DFT results

1. Hg4Mg5ZnS4Te6 (space group Pm): WC (remark: doubtful: it includes the strain energy of another functional's geometry) energy of mixing from Hg2Zn3S2Te3 and Hg2Mg3S2Te3 in the Cm structure -5.606 meV/atom